Calculated properties

With PBEsol on HSE06 geometries, we obtain for the N_O-N_O complex in ordered Hf₀.₅Zr₀.₅O₂ in Pc (polar orthorhombic phase, Hf and Zr in alternate (001) planes, charge +3, spin 1/2, on the O site with 2 Hf and 1 Zr at a mean 2.11 Å and the O site with 2 Hf and 2 Zr at a mean 2.19 Å, about C1 symmetry, nucleus: O with 2 Zr at 1.97 to 2.15 Å and 1 Hf at 2.09 Å, 3.07 Å from the atom with the most spin) (remark: the sign means little, as η is near 1) a C_Q(¹⁷O) of 0.84 MHz.
Calculations on the reaction Si3H8* → SiH3SiHSiH3* + H* on Si-terminated C54-TiSi2(111) precovered with 3.9 (Cp) per nm² (1.82 nm² of surface per periodic cell) with optB88-vdW//rev-vdW-DF2 (remark: the same calculation in rev-vdW-DF2 missed its lab check on clean surfaces' barriers; the layer has a lower arrangement that the search missed; the surface itself rearranges; the layer rearranges into a higher form than its reference, and a lower one may exist; the barrier may be too low, as DFT didn't follow the whole path; the clean surface was searched harder than the layer; it binds differently on the clean surface; the clean surface's cell may differ in width; the clean surface's value is doubtful) yield a transition-state energy relative to that on the clean surface, both referenced to the gas phase of 2.19 eV.
With r2SCAN, we obtain for substitutional Ga on the As site at the As core of the undissociated 60° dislocation in GaAs (gallium arsenide) in F4̄3m (Burgers vector 1/2⟨110⟩, line along ⟨110⟩, glide plane (111), core structure: glide set, with a 5/7 ring and a single period, one defect per 16.0 Å of line) (remark: this method missed its lab check in Si) a segregation energy to the dislocation with E_F at VBM + 0.16 eV, sign chosen so that positive means attraction of 2.56 eV and a segregation energy to the dislocation with E_F at VBM + 0.72 eV, sign chosen so that positive means attraction of 1.52 eV.
Calculations on an O atom (bonded to 4 Zn; 2.96 Å from the defect) at interstitial H (charge -1; as a hydroxyl; nearest metals Zn at 2.4 Å, Zn at 2.4 Å, Zn at 2.5 Å, Zn at 2.6 Å and Zn at 2.6 Å) in non-crystalline In-Zn oxide of metal composition In:Zn = 1:5 with LAK on r2SCAN geometries (remark: such values missed their lab check; a learned potential made the glass; it may ionize in a larger cell; metals trap two of the electrons, and in HSE06 such forms are almost never as stable as charge +1; includes a lasting rearrangement of the glass) yield a ¹⁷O quadrupolar coupling constant C_Q of -2.08 MHz.
With r2SCAN, we obtain for the v_In-Ti_In complex in cubic indium oxide (In sites with 6 O ligands, mean bond length 2.18 Å, and 6 O ligands, mean bond length 2.19 Å, net spin moment 1 μB when the charge is +1 and 0 μB when it is 0) (remark: one charge is never the lowest (negative U); a lower electronic state was found; such values missed their lab check) a ΔE_rel at q = +1, initial geometry q = 0 of 0.99 eV, a Huang–Rhys factor in charge state +1, starting from the geometry of charge state 0 of 30, an effective phonon frequency ħΩ for charge state +1 in the +1/0 configuration coordinate diagram of 29 meV, a ΔE_rel at q = 0, initial geometry q = +1 of 1.24 eV, a Huang–Rhys factor in charge state 0, starting from the geometry of charge state +1 of 39 and an effective phonon frequency ħΩ for charge state 0 in the +1/0 configuration coordinate diagram of 28 meV.
With HSE06 ΔSCF on r2SCAN+rVV10 geometries, we obtain for an O atom (in C6H14O3V; bonded to V; accepting an H bond from O) of the adsorbed product of the step O-H* + VO(OiPr)3 → O-VO(OiPr)2* + iPrOH on hydroxylated α-Al2O3(0001), with 15.3 bridging OH per nm² (coverage 0.73 per nm²) (remark: not checked against measurements; the product may have lower forms; less sure, as electrons probably drifted into a level that the hole pulls down) a core-level O 1s binding-energy shift (relative to O bonded to V in gaseous VO(OiPr)3) of -1.16 eV.
Calculations on a Zn atom (bonded to 4 O; 3.59 Å from the defect) at an O vacancy holding one H (charge -1; as H on metal; the missing O was bonded to 2 In and 1 Zn; nearest metals In at 1.5 Å, In at 1.8 Å, Zn at 2.1 Å, Ga at 3.3 Å and Zn at 3.5 Å) in low-density a-InGaZnO₄ (ρ = 5.24 g/cm³) with r2SCAN (remark: not checked against measurements; a learned potential made the glass; it may ionize in a larger cell; metals trap two of the electrons, and in HSE06 such forms are almost never as stable as charge +1; without the cell's charged background, about 0.2 eV higher per unit of positive charge; with the core hole its sign may differ) yield a ΔE_B(Zn 1s, initial state) with respect to the pristine-film Zn average of -0.26 eV and a Zn 1s binding energy shift in the initial-state approximation, relative to the same atom without the defect of 0.13 eV.
Calculations on the C_Be defect in wurtzite beryllium oxide (charge state -2, off-site C (interstitial–vacancy-like), free-carrier scattering neglected, directionally averaged) with HSE06 (partly with r2SCAN force constants) + T-matrix and Boltzmann transport (remark: the same calculation in r2SCAN missed its lab check on dopants that give free carriers; the defect's scattering is probably a little low) yield a defect density required to reduce the lattice thermal conductivity by 10% at 300 K of 3.9e+18 per cm³ and a defect density required to reduce the lattice thermal conductivity by 50% at 300 K of 4.3e+19 per cm³.
With r2SCAN on r2SCAN+rVV10 geometries, we obtain for the reaction As-Se + HCl → As-Cl + H-Se of one molecule with one As-Se bond in amorphous-phase As₂Se₃ (single typical site: bond length 2.42 Å, As under attack with 3 Se neighbors, departing Se with 2 As neighbors and a bond angle of 100°) (remark: the same calculation in r2SCAN+rVV10 missed its lab check on reaction energies; a learned potential made the glass) a reaction energy relative to the gas-phase molecule and the pristine glass (negative = exothermic) of 0.59 eV.
Calculations on grain boundary diffusion of O along the Σ5 (310)[001] symmetric tilt grain boundary in fcc Ag with r2SCAN (remark: this method missed its lab check) yield a migration activation energy E_m of the O interstitial along [001] of 0.32 eV and a migration activation energy E_m of the O interstitial along [13̄0] of 0.65 eV.
With ωB97M-V//ωB97X-D3(BJ), we obtain for gaseous TeCl(NEt2) (name: chloro(diethylamido)tellurium) (remark: not checked against measurements) a VIE of 8.15 eV, an electron affinity at the fixed neutral geometry of 0.18 eV and an AEA of 1.49 eV.
Calculations on the Alᵢ defect in RuSi (ruthenium monosilicide) in Pm3̄m with r2SCAN (remark: not checked against measurements; it pushes an atom of Si off its site) yield an E_sol(Al) vs. bulk Al of 5.76 eV.
Calculations on an O atom (bonded to 1 Ga and 2 Zn; 2.96 Å from the defect) at an O vacancy (charge 0; the missing O was bonded to 2 In and 1 Ga; nearest metals Ga at 1.5 Å, In at 1.7 Å, In at 2.5 Å, Ga at 2.8 Å and Zn at 3.1 Å) in amorphous In-Ga-Zn oxide (In:Ga:Zn = 2:3:1) with LAK on r2SCAN geometries (remark: such values missed their lab check; a learned potential made the glass) yield a ¹⁷O quadrupolar coupling constant C_Q of 5.26 MHz.
With HSE06 on r2SCAN geometries, we obtain for an In atom (bonded to 5 O; 3.64 Å from the defect) at an O vacancy holding one H (charge +1; as H on metal; the missing O was bonded to 3 In; nearest metals In at 1.9 Å, In at 2.0 Å, In at 2.1 Å, In at 3.6 Å and In at 3.7 Å) in non-crystalline In-Zn oxide of metal composition In:Zn = 5:1 (remark: such values missed their lab check, which had only other elements; a learned potential made the glass; the sign means little, as η is near 1) a C_Q (e²qQ/h) of ¹¹⁵In of 90 MHz.
Calculations on a regular Si-Si bond near the interface of SiO2 on Si(001) (model 3) (1.6 Å into the Si from interface 1, total charge 0, reaction: Si-Si + HCl → Si-Cl + H-Si) with r2SCAN (remark: one path at one site in one model; more than one step, with one saddle converged; only H's modes are counted; not checked against measurements) yield a zero-point vibrational energy (ZPVE) correction to the forward barrier height, with H of -0.087 eV, a ZPE correction to the forward barrier (D) of -0.061 eV, a zero-point energy correction to the reverse barrier for hydrogen of -0.092 eV, a ZPE(transition state) − ZPE(final state) for deuterium of -0.065 eV, a ΔZPE of reaction for H of 0.005 eV and a reaction ZPE change, products minus reactants, with D of 0.004 eV.
With RPBE, we obtain for P diffusion along the coincidence interface of Ru(0001) with O-terminated α-quartz SiO2(0001) (13:4 surface unit cells, twist angle 13.9°, in-plane strain in SiO₂ of -0.9% and -0.9%) (remark: the same calculation in r2SCAN missed its lab check; an idealized interface) an E_seg relative to the most stable bulk Ru site (negative = bound) of -1.86 eV.